Cs5 Hg19 in I4/m was studied in r2SCAN+SOC (remark: doubtful: it includes the strain energy of another functional's geometry), where its formation energy equals -0.3 eV per atom.